bare Ru(0001), reaction C6H13S* → C6H13* + S* at a full inhibitor layer of hexanethiol (bound by HexSH → C6H13S* + ½ H2; 5.7 per nm²), 1.57 nm² cell
functional: r2SCAN+rVV10
Bader charge of the reacting Ru atom at the transition state: 0.13 e
Bader charge of the reacting C atom at the transition state: -0.15 e
Bader charge of the reacting S atom at the transition state: -0.46 e